Calculated properties

SnZn3Se3Te [R3m] | r²SCAN | D_calc: 5.143 g cm⁻³ | average nearest-neighbour interatomic distance: 2.537 Å | lattice parameter a: 4.099 Å | c lattice constant: 45.23 Å | mean distance between the tin site and the 4 closest atoms: 3.002 Å
Ti2RuNi2Si5 [P4mm] | r²SCAN | D_calc: 5.951 g cm⁻³ | average nearest-neighbour interatomic distance: 2.519 Å
Pt4GeS5 [R-3m] | r²SCAN | D_calc: 10.39 g cm⁻³ | average nearest-neighbour interatomic distance: 2.514 Å | lattice parameter a: 3.606 Å | c lattice constant: 43.15 Å | mean distance between the sulfur site and the 6 closest atoms: 2.531 Å
BiAs7O12 [P1] | rev-vdW-DF2 | D_calc: 5.075 g cm⁻³ | average nearest-neighbour interatomic distance: 1.840 Å | lattice parameter a: 5.468 Å | lattice parameter b: 6.867 Å | c lattice constant: 8.064 Å | mean first-shell distance at the As site: 2.080 Å
Zr6HgZn [Pm-3] | r²SCAN | D_calc: 7.946 g cm⁻³ | average nearest-neighbour interatomic distance: 2.836 Å | lattice parameter a: 5.539 Å | mean distance between the mercury site and the 12 closest atoms: 3.101 Å
TaCo4Ge6 [I-42m] | r²SCAN | D_calc: 8.913 g cm⁻³ | average nearest-neighbour interatomic distance: 2.325 Å | lattice parameter a: 6.116 Å | c lattice constant: 8.491 Å | mean distance between the tantalum site and the 16 closest atoms: 3.017 Å
TiSn2S4Se2 [Cm] | HSE06+D3 | D_calc: 4.477 g cm⁻³ | average nearest-neighbour interatomic distance: 2.514 Å | lattice parameter a: 13.88 Å | lattice parameter b: 3.622 Å | c lattice constant: 8.819 Å | conventional unit cell angle β: 107.0 degrees
TiNi4Zn2Ge [Immm] | r²SCAN | D_calc: 8.302 g cm⁻³ | average nearest-neighbour interatomic distance: 2.487 Å | lattice parameter a: 5.813 Å | lattice parameter b: 5.996 Å | c lattice constant: 11.16 Å
BeCd2SeTe2 [Imm2] | HSE06 | D_calc: 5.566 g cm⁻³ | average nearest-neighbour interatomic distance: 2.496 Å | lattice parameter a: 4.228 Å | lattice parameter b: 13.02 Å | c lattice constant: 6.156 Å | mean distance between the cadmium site and the 4 closest atoms: 2.775 Å
Sc6Ag2Ga3Sn [I4mm] | r²SCAN | D_calc: 5.691 g cm⁻³ | average nearest-neighbour interatomic distance: 2.927 Å | lattice parameter a: 4.694 Å | c lattice constant: 21.54 Å | mean distance between the silver site and the 8 closest atoms: 2.946 Å
Zn3GeO4 [P1] | r²SCAN | D_calc: 4.924 g cm⁻³ | average nearest-neighbour interatomic distance: 1.840 Å | lattice parameter a: 4.955 Å | lattice parameter b: 4.966 Å | c lattice constant: 5.196 Å
La2HfScGa4 [P4/mmm] | r²SCAN | D_calc: 7.297 g cm⁻³ | average nearest-neighbour interatomic distance: 2.957 Å | lattice parameter a: 5.034 Å | c lattice constant: 7.006 Å | mean distance between the hafnium site and the 8 closest atoms: 2.888 Å
Zn3CdBi [P21/m] | PBEsol | D_calc: 8.936 g cm⁻³ | average nearest-neighbour interatomic distance: 2.697 Å | lattice parameter a: 4.156 Å | lattice parameter b: 4.105 Å | c lattice constant: 11.30 Å | conventional unit cell angle β: 94.05 degrees
Mn7Pb [Fm-3m] | r²SCAN | D_calc: 7.132 g cm⁻³ | average nearest-neighbour interatomic distance: 2.899 Å | lattice parameter a: 8.199 Å | mean distance between the lead site and the 12 closest atoms: 2.899 Å
KBiSn2O6 [R3] | HSE06 | D_calc: 7.155 g cm⁻³ | average nearest-neighbour interatomic distance: 2.129 Å | lattice parameter a: 5.733 Å | c lattice constant: 14.22 Å | mean first-shell distance at the Sn site: 2.056 Å
TiNbMo3Al3 [Pmm2] | r²SCAN | D_calc: 6.729 g cm⁻³ | average nearest-neighbour interatomic distance: 2.704 Å | lattice parameter a: 3.381 Å | lattice parameter b: 4.277 Å | c lattice constant: 8.696 Å | mean distance between the molybdenum site and the 14 closest atoms: 2.924 Å
Zn4ScAlO7 [P63/mmc] | r²SCAN | D_calc: 5.021 g cm⁻³ | average nearest-neighbour interatomic distance: 1.950 Å | lattice parameter a: 3.224 Å | c lattice constant: 32.73 Å | mean distance between the scandium site and the 6 closest atoms: 2.132 Å [measured: a = 3.243, c = 32.55 Å ((1,4)-type)]
TiNb2Mo4 [R3m] | r²SCAN | D_calc: 8.677 g cm⁻³ | average nearest-neighbour interatomic distance: 2.698 Å | lattice parameter a: 3.018 Å | c lattice constant: 44.94 Å | mean distance between the titanium site and the 12 closest atoms: 2.921 Å
TiNi2Al [Fm-3m], +1.6% biaxial strain in the (001) plane | r²SCAN | D_calc: 6.304 g cm⁻³ | average nearest-neighbour interatomic distance: 2.544 Å | minimum first-shell distance around Al: 2.544 Å | first-shell Al bond distance (max.): 2.544 Å | lattice strain Δd/d0 of the (001) planes: -1.849 % [measured: unstrained TiNi2Al (DO3, Fm-3m): density = 6.38 g/cm³]
BaCa2Sc4O9 [R-3m] | r²SCAN | D_calc: 4.036 g cm⁻³ | average nearest-neighbour interatomic distance: 2.147 Å | lattice parameter a: 5.703 Å | c lattice constant: 23.72 Å | mean distance between the calcium site and the 3 closest atoms: 2.404 Å
UAu2B2C [I4/mmm] | PBEsol | D_calc: 13.88 g cm⁻³ | average nearest-neighbour interatomic distance: 1.945 Å | lattice parameter a: 3.763 Å | c lattice constant: 11.25 Å | mean distance between the gold site and the 4 closest atoms: 2.318 Å
CdPb4Se3Te2 [Cm] | r²SCAN | D_calc: 7.885 g cm⁻³ | average nearest-neighbour interatomic distance: 3.032 Å | lattice parameter a: 14.59 Å | lattice parameter b: 4.398 Å | c lattice constant: 10.79 Å | conventional unit cell angle β: 119.3 degrees
MgSc2O4 [Cmce] | HSE06 | D_calc: 3.675 g cm⁻³ | average nearest-neighbour interatomic distance: 1.980 Å | lattice parameter a: 5.500 Å | lattice parameter b: 11.06 Å | c lattice constant: 5.292 Å | mean distance between the scandium site and the 8 closest atoms: 2.513 Å
TiCo5 [F-43m], (001)-plane biaxial strain: +1.5% | PBEsol (remark: doubtful) | D_calc: 8.236 g cm⁻³ | average nearest-neighbour interatomic distance: 2.408 Å | minimum first-shell distance around Co: 2.280 Å | first-shell Co bond distance (max.): 2.821 Å | lattice strain Δd/d0 of the (001) planes: -1.430 %
CCl4 [C2/c] | r2SCAN+D3(BJ) | D_calc: 2.047 g cm⁻³ | average nearest-neighbour interatomic distance: 1.772 Å | lattice parameter a: 10.29 Å | lattice parameter b: 5.343 Å | c lattice constant: 10.38 Å | conventional unit cell angle β: 119.1 degrees
TaTiPt10 [Pmmm] | r²SCAN (remark: doubtful) | D_calc: 19.58 g cm⁻³
Fe3Ge [Pm-3n] | r²SCAN | D_calc: 8.069 g cm⁻³ | average nearest-neighbour interatomic distance: 2.380 Å | lattice parameter a: 4.624 Å | mean distance between the iron site and the 14 closest atoms: 2.687 Å
ordered Hg0.5Cd0.5S0.5Te0.25Se0.25 [P4/mmm] | r²SCAN | D_calc: 7.945 g cm⁻³ | average nearest-neighbour interatomic distance: 2.808 Å | lattice parameter a: 5.777 Å | c lattice constant: 5.616 Å | mean distance between the mercury site and the 6 closest atoms: 2.862 Å
LiCoF4 [Cmmm] | PBEsol (remark: not the ground state) | D_calc: 3.733 g cm⁻³ | average nearest-neighbour interatomic distance: 1.907 Å | lattice parameter a: 6.311 Å | lattice parameter b: 6.550 Å | c lattice constant: 3.053 Å | mean distance between the lithium site and the 6 closest atoms: 2.022 Å
paraelectric LiTaO3 | PBEsol | D_calc: 7.392 g cm⁻³ | average nearest-neighbour interatomic distance: 1.971 Å | lattice parameter a: 5.183 Å | c lattice constant: 13.66 Å | mean distance between the tantalum site and the 6 closest atoms: 1.981 Å [measured: a = 5.22, c = 13.763 Å (trigonal); LiTaO3 (R3c): density = 7450 kg/m³ (single crystal, trigonal 3m)]
Ni2MnSb [P4/mmm] | PBEsol | D_calc: 8.884 g cm⁻³ | average nearest-neighbour interatomic distance: 2.552 Å
Nb4Sn3 [I4/mmm] | r²SCAN | D_calc: 8.806 g cm⁻³ | average nearest-neighbour interatomic distance: 2.926 Å | lattice parameter a: 3.604 Å | c lattice constant: 21.13 Å | mean distance between the tin site and the 10 closest atoms: 2.998 Å